According to PBEsol on HSE06 geometries, a magnesium-site vacancy in rock-salt MgO (charge -1, spin 1/2, about C4v symmetry, nucleus: Mg with 6 O at 2.01 to 2.22 Å, 2.22 Å from the atom with the most spin) (remark: HSE06, which gave the structure, may spread the hole too far) has a quadrupole coupling eQVzz/h of ²⁵Mg of 2.33 MHz and a net spin on the atom (in its Voronoi cell) of 0.006 electrons.

According to DD-PBE0 on HSE06 geometries, carbon incorporated on the silicon sublattice paired with magnesium incorporated on the silicon sublattice in quartz (SiO2) [P3_221] (charge -1, spin 1/2, about C1 symmetry, nucleus: Mg with 4 O at 1.87 to 2.00 Å, part of the defect, 3.67 Å from the atom with the most spin) has a quadrupole coupling eQVzz/h of ²⁵Mg of 12.7 MHz and a net spin on the atom (in its Voronoi cell) of 0.000 electrons.